Computed values

Formula	System	Theory	Remark	Isotropic ¹¹⁵In hyperfine coupling [MHz]	Principal ¹¹⁵In hyperfine value (smallest in size) [MHz]	Principal ¹¹⁵In hyperfine value (middle in size) [MHz]	Principal ¹¹⁵In hyperfine value (largest in size) [MHz]
a-InGaZnO4 (low density, 5.24 g/cc)	In atom (neighbours O at 2.07, 2.11, 2.15, 2.16 and 2.21 Å; nearest metal Ga at 2.98 Å; 7.3 Å from the defect) at an O vacancy holding two H (charge +1; as one H on metal and a hydroxyl; the missing O was bonded to 1 In, 1 Ga and 1 Zn; nearest metals Ga at 1.7 Å, Zn at 2.0 Å, Zn at 2.9 Å, In at 3.0 Å and In at 3.6 Å)	LAK on r2SCAN geometries	not checked against measurements; a learned potential made the glass; the isotropic part lacks core polarization	82.0	81.0	82.0	83.0